DFT results

diamond cubic silicon [Fd-3m], C substitutional complexed with a Cr interstitial, charge 0, spin 2, about Cs symmetry, nucleus: Si with 4 Si at 2.35 to 2.38 Å, 5.02 Å from the atom with the most spin, mean of 2 alike by r2SCAN on HSE06 geometries → net unpaired spin inside the atomic Voronoi polyhedron 0.015 electrons